DFT results

Task: estimate the DFT-PBEsol result for a neutral Cd-on-Zn antisite (site 1 of 2) in MgCdZn2Te4 [R3m] (32-atom cell, from the pure elements).
Answer: defect formation enthalpy ΔH_f 0.00 eV

Task: estimate the DFT-r2SCAN result for Cu2SnS2Se [Cmc21].
Answer: mean atomic volume 21.0 Å³ per atom

Q: What does optB88-vdW give for Ir on the Pt site in Pt3Yb [Pm-3m, cubic] (1 of 24 replaced) (remark: doubtful: it includes the strain energy of another functional's geometry)?
A: The substitution energy is 0.97 eV.

Task: estimate the DD-PBE0 result for Er on the Ir site in CoSb2-type iridium pernitride (1 of 12 replaced).
Answer: computed widest band gap in the vicinity of the Fermi level 0.245 eV, computed gap between the highest occupied and lowest unoccupied levels 0.245 eV, net spin magnetization integrated over the cell 3 μ_B and maximum spin magnetic moment on a single atom 2.817 μ_B

Q: What does r2SCAN+SOC give for GaIn9Mg2 [P4/mmm, tetragonal]?
A: The D(E) averaged from about 0.4 eV below to about 0.4 eV above E_F is 0.434 states/eV per atom.

Q: What does DFT (LDA) give for Cu4NiPdZn6 [I4/mmm, tetragonal]?
A: The D(E) averaged from about 0.4 eV below to about 0.4 eV above E_F is 0.312 states/eV per atom.

Task: estimate the DFT (LDA) result for the (100) face of Ga2Mn3Zn2 [C2/m, monoclinic] (13.4 Å thin film).
Answer: D(E) averaged from about 0.2 eV below to about 0.2 eV above E_F 0.759 states/eV per atom, spin polarisation of the electronic states near the Fermi level -36.56 % and maximum spin magnetic moment on a single atom 3.292 μ_B

Q: What does DFT-r2SCAN give for the (001) face of Co2Ni2Ru [C2/m, monoclinic] (10.6 Å thin film)?
A: The surface energy γ is 2.71 J m-2.

Q: What does PET-OMAD-S (machine-learned potential) give for NZnZr2 [Cmcm, orthorhombic]?
A: The formation energy is -1.20 eV per atom.

Task: estimate the DFT-PBEsol result for a (001) film of Y3Ag8 (about 11 Å thick ({210} on the underlying cubic axes), with Au for the outermost Ag).
Answer: mean nearest-neighbour distance 2.868 Å, out-of-plane distance between the outermost atoms 9.012 Å and nearest-neighbour distance from a substitution site to the rest of the slab 2.840 Å

Task: estimate the OFR2 result for C40 vanadium disilicide (remark: doubtful: it includes the strain energy of another functional's geometry).
Answer: formation energy -0.44 eV per atom
In experiments on VSi2 (P6222), the formation enthalpy is -122 kJ/mol (298 K, Knudsen effusion mass spectrometry).

Q: What does DFT-PBEsol give for AgCl6KRe [P312, trigonal] (remark: doubtful)?
A: The computed VBM–CBM gap is 0.69 eV.

Q: What does HISS give for Nb on the Si site in sinoite (disilicon dinitride oxide) (1 of 16 replaced) (remark: doubtful: differences from other cells or methods may come from unequal k-meshes, smearings or other settings)?
A: The maximum spin magnetic moment on a single atom is 0.498 μ_B.

Task: estimate the PET-OMat-S (machine-learned potential) result for the (111) face of SbTi3 [Pm-3m, cubic] (11.8 Å thin film).
Answer: surface energy γ 1.22 J m-2

Task: estimate the DFT-PBEsol result for the (100) face of Ge3NiPt2Ti3 [Imm2, orthorhombic] (8.2 Å thin film).
Answer: electron work function 4.23 eV

Task: estimate the DFT-PBEsol result for fluorite plutonium dioxide (remark: doubtful).
Answer: D(E) averaged from about 0.4 eV below to about 0.4 eV above E_F 1.141 states/eV per atom and spin polarisation of the electronic states near the Fermi level 100 %